monoclinic HfO2 (space group P21/c), Lu on Hf's site next to Sn on Hf's site, charge +1, spin 1, about C1 symmetry, nucleus: O with 1 Sn at 2.01 Å, 1 Hf at 2.10 Å, 1 O at 2.26 Å and 1 Lu at 2.38 Å, 2.98 Å from the atom with the most spin
functional: DD-PBE0 on HSE06 geometries
¹⁷O A_iso: -18.8 MHz
¹⁷O anisotropic HFCC A_aniso (A∥ = A_iso + 2A_aniso): -28.0 MHz
oxygen-17 quadrupole coupling constant (QCC): 6.41 MHz
spin density integrated over the atom's Voronoi cell: 0.356 electrons